Computed values

crystal  symmetry  theory  volume [Å³/atom]
indium arsenide (In2As)  P6_3/mmc, hexagonal  r2SCAN+SOC  23.8